1. Fe, (0001) film, about 8 Å thick, with Ni for the outermost Fe: r2SCAN meta-GGA average DOS within approximately ±0.2 eV of the Fermi level 0.697 states/eV per atom, electron spin polarization in an energy window around EF -60.72 %, largest on-site spin moment 2.689 μ_B
2. Zn5Mg3S5Se3 (P3m1), neutral vacancy on the Zn sublattice (site 2 of 5), 48-site supercell: r2SCAN meta-GGA avg. 1NN radial relaxation around the defect (+ outward, − inward) 0.031 Å, maximum atomic displacement in the host lattice 0.168 Å
3. Ag-In-Sn compound Ag5In2Sn (Pmmm): r²SCAN+SOC average DOS within approximately ±0.4 eV of the Fermi level 0.317 states/eV per atom
4. Nb3V4Sn2 (P-3m1), (11-20) surface, 9.0 Å film: r²SCAN+SOC work function Φ 4.3 eV
5. η-Cu2Ti4O, Hf dopant on a Ti site (6-fold site), 1 of 16 replaced: r2SCAN meta-GGA cell length a 11.45 Å, ⟨d⟩ from the doped site to its 6 NNs 2.549 Å, change in average atomic volume 1.530 %
6. ytterbium gold silicide (YbAu2Si2) (I4/mmm), (100) face, t_film = 4.3 Å: HSE06 hybrid DFT theoretical E_gap 0.0 eV
7. Nb-W-Co compound NbWCo4 (P-3m1), Pd dopant on a Co site (site 1 of 3), 1 of 24 replaced: DFT-LDA average DOS within approximately ±0.4 eV of the Fermi level 1.494 states/eV per atom
8. Fe5Co7 (P3m1): DFT (PBEsol) (remark: doubtful) average DOS within approximately ±0.4 eV of the Fermi level 1.392 states/eV per atom, electron spin polarization in an energy window around EF -9.09 %, largest on-site spin moment 2.109 μ_B
9. Zn7HgSeTe7 (Pm), neutral vacancy on the Te sublattice (site 2 of 7), 32-site supercell: DD-r²SCANH+SOC theoretical widest gap in the density of states around EF 1.544 eV, theoretical HOMO-LUMO gap 1.544 eV
10. (010) CdAg2SiSeTe3 surface (Cm), t_film = 13.1 Å: HISS+SOC EA 4.2 eV
11. lanthanum nickel ruthenium germanide (LaNiRuGe2) (I-4m2), neutral antisite Ni on the Ru sublattice, 25-site supercell: vdW-DF-C09 average DOS within approximately ±0.4 eV of the Fermi level 0.700 states/eV per atom
12. indium gallium oxide (InGaO2) (R-3m), (11-20) face, t_film = 4.5 Å: HISS ionisation energy 4.5 eV
13. Ba-Pd-Al compound BaPd2Al (Pmmn), (100) face, t_film = 8.6 Å: DFT (PBEsol) mean distance to the closest neighbouring atom 2.678 Å, slab thickness between the outermost nuclei 6.916 Å, shortest nearest-neighbor distance 2.477 Å
14. C15 Cr2Nb, Na dopant on a Nb site, 1 of 8 replaced: GAM average DOS within approximately ±0.4 eV of the Fermi level 0.909 states/eV per atom
15. InCuSeS (P1): DFT (PBEsol) cell volume per atom 22 Å3/atom
16. V3S4 (trivanadium tetrasulfide) (P63/m), I dopant on a S site (4-fold site), 1 of 16 replaced: HSE06 hybrid DFT (remark: doubtful: the cell isn't fully relaxed) substitution energy 1.4 eV